Calculated properties

With derived from HSE06, and from the study of self-trapping (r2SCAN, with the carrier's self-interaction removed), with any spin-orbit correction, we obtain for Cu1 K1 Li1 O4 P1 (No. 4) a theoretical energy gap, corrected for any spin-orbit coupling, minus the depth of the self-trapped hole (STH) state measured from the VBM of 2.25 eV.

Calculations on perovskite bismuth indate (No. 33) with HSEsol yield a theoretical min. direct gap of 4.31 eV, a theoretical band gap with SOC of 3.76 eV, a density of 8.99 g/cc and an energy relative to the most stable decomposition products of 34 meV atom⁻¹.

With band alignment in G0W0 (on r2SCAN's bands), we obtain for the As1 Na1 Pt1 S2 (0 1 0) surface (No. 29) (against: InP) an ionization energy (G0W0) of 6.87 eV, an EA (G0W0) of 4.49 eV, a G₀W₀ CBO vs. InP at the lowest-energy facet of 0.05 eV, a G0W0 valence band offset (hole barrier) from InP at the most stable surface of 0.88 eV and a G0W0 limiting barrier height from InP of 0.05 eV.

With r²SCAN, we obtain for the neutral molybdenum vacancy (V(Mo)) in Ti₁₁Mo₁₀Al₅₉ intermetallic (No. 12) (Mo-rich) a ΔEf of 2.04 eV.